First-principles data

hydroxylated (101) surface of α-cristobalite SiO2 with 4.9 single silanol groups nm⁻², etch step (*O)3SiF + HF(g) + H2O(g) → (*O)2SiF2 + *OH + H2O(g) (HF breaking the Si-O back bond, with H2O as the proton's relay), 1.63 nm² supercell by r2SCAN+rVV10 => new silicon–fluorine bond length in the product 1.57 Å, new oxygen–hydrogen bond length in the product 0.96 Å